With optB88-vdW, we obtain for orthorhombic C<sub>7</sub>H<sub>13</sub>Cl<sub>2</sub>N [P2<sub>1</sub>2<sub>1</sub>2<sub>1</sub>] a computed minimum direct energy gap of 4.899 eV.

With DFT-r2SCAN, we obtain for monoclinic Sc<sub>2</sub>Cu<sub>6</sub>Ge [C2/m] (uniaxial strain ε = +1.5% along [100]) a DOS within ~0.2 eV of E<sub>F</sub> of 0.499 states/eV per atom and a uniaxial stress (tension positive) of 2.277 GPa.

Calculations on hexagonal molybdenum(IV) telluride (MoTe<sub>2</sub>) [P-6m2] (at a pressure of 2 GPa) with DFT (LDA) yield an electron effective mass of 0.43 m₀.

With DFT (LDA), we obtain for tetragonal LaCuCoP<sub>2</sub> [I-4m2] a 589 nm reflectivity of 43.68 %, a real part of the complex refractive index at 589 nm of 2.820, a k at 589 nm of 2.331, a real part of the complex refractive index at 193 nm of 1.961 and a k at 193 nm of 2.137.

Calculations on MnRh5Co2 [I4/mmm] with DFT-HSE06 yield a DOS within ~0.2 eV of E<sub>F</sub> of 0.557 states/eV per atom, a spin polarisation of the electronic states near the Fermi level of -15.05 % and a largest on-site spin moment of 4.142 μB.

Calculations on hexagonal VNi<sub>7</sub> [P-6m2] with DFT-r2SCAN yield a polycrystalline shear modulus in the Voigt-Reuss-Hill approximation of 86.75 GPa, a Young's modulus E in the Hill approximation of 231.7 GPa, a C11 of 367.8 GPa, a C12 of 185.2 GPa, a C13 of 147.2 GPa and a C33 of 418.2 GPa.

With DFT-HSE06, we obtain for tetragonal Zr<sub>3</sub>TaPt<sub>4</sub>Pd<sub>8</sub> [I4/mmm] a volume per atom of 16 A^3/atom.

Calculations on rhombohedral Pb<sub>4</sub>SnSe<sub>3</sub>Te<sub>2</sub> [R3m] (+1.5% isotropic strain within the (11-20) plane) with DFT-r2SCAN yield a c of 55.28 Å, a density of 7.517 g/cm^3 and a ⟨d<sub>NN</sub>⟩ of 3.008 Å.

Calculations on Li2HgSiSTe3 [Cm] with DFT-PBEsol yield a bulk modulus K of 31 GPa.

Calculations on rhombohedral In<sub>2</sub>CoNiSn<sub>2</sub> [R3m] (+1.6% isotropic strain within the (11-20) plane) with PET-MAD-S 1.6 (machine-learned potential) yield a volume per atom of 20 A^3/atom.

Calculations on rhombohedral AgCO<sub>3</sub> [R-3c] with MACE-MPA-0 (machine-learned potential) yield a volume per atom of 12 A^3/atom.

Calculations on monoclinic HgBr<sub>3</sub> [C2] with DFT-PBEsol yield an E<sub>f</sub> of -0.5 eV/atom.

With DFT-PBEsol, we obtain for tetragonal Ru<sub>3</sub>ZnSi<sub>2</sub> [P4/mmm] (at a pressure of 3 GPa) a volume per atom of 12 A^3/atom.

Calculations on CaRhCl6 [R-3] with SevenNet-l3i5 (machine-learned potential) yield a C44 of 14.60 GPa, a Poisson's ratio from the Hill-averaged bulk and shear moduli of 0.265, a longitudinal wave velocity of the polycrystalline aggregate of 3.201 km s⁻¹, a transverse sound velocity v<sub>t</sub> of the polycrystalline aggregate of 1.812 km s⁻¹ and a θ<sub>D</sub>^el of 204.5 K.

With AM05, we obtain for monoclinic Co<sub>2</sub>Pt<sub>3</sub> [C2/m] a DOS within ~0.2 eV of E<sub>F</sub> of 1.114 states/eV per atom, a spin polarisation of the electronic states near the Fermi level of -49.39 % and a largest on-site spin moment of 1.860 μB.

With DFT-PBEsol, we obtain for hexagonal Ti<sub>2</sub>AlN [P6<sub>3</sub>/mmc] (+0.75% isotropic strain within the (11-20) plane) a DOS within ~0.2 eV of E<sub>F</sub> of 0.469 states/eV per atom, a ΔE vs. the undeformed cell of 1.392 meV per atom and a mean in-plane stress σ<sub>∥</sub> (positive = tensile) of 2.680 GPa.